DFT results

## zinc blende ZnS [F-43m], Co on the Zn site, net spin 3 μB at charge 0 and 2 μB at charge -1
HSE06 results
transition level above valence band (0/-1): 3.02 eV
transition level below conduction band (0/-1): 0.35 eV

## silicon carbodiimide nitride (Si₂CN₄) [Aea2], interstitial Ni
HSE06 results
remark: a lower state may be missing; less sure for a partly filled d or f shell; the carriers may be the host's own; a charge may not be stable; the host's gap may be too narrow; this method missed its lab check
transition level above valence band (-2/-3): 5.17 eV
transition level below conduction band (-2/-3): 0.61 eV